DFT results

Task: estimate the r2SCAN result for a Zn atom (bonded to 4 O; 3.70 Å from the defect) at an O vacancy (charge +2; the missing O was bonded to 1 In and 2 Ga; nearest metals Ga at 1.8 Å, In at 2.4 Å, Ga at 2.7 Å, Ga at 3.2 Å and In at 3.6 Å) in amorphous In-Ga-Zn-O (In:Ga:Zn = 1:1:2) (remark: such values missed their lab check; a learned potential made the glass).
Answer: nuclear quadrupole coupling constant C_Q of ⁶⁷Zn -10.8 MHz and EFG tensor asymmetry 0.66